Ba1 Ca1 Pb1 in P4/nmm by hybrid DFT (HSE06) => calculated smallest direct gap 0.659 eV
Ta1 Ti1(100) surface in Cmmm, 4.6 Å thick layer by r2SCAN+SOC (remark: doubtful) => density of states within about 0.2 eV of the Fermi level 1.639 states/eV per atom
L12 AuCu3 in Pm-3m, (311) surface, 6.7 Å film by hybrid DFT (HSE06) => work function 4.41 eV
Cu1 Ni4 in I4/m by EAM (force field) => volume 11.1 Å³/atom